monoclinic Cd4HgZnS6 (Cm), under an applied pressure of 3 GPa | GGA-PBE | largest Hg–ligand distance in the first coordination shell 2.544 Å | volume change -4.756 %
LiPSe2 (Cc), +2.4% biaxial strain in the (100) plane | GGA-PBEsol | volume 21.1 Å³ per atom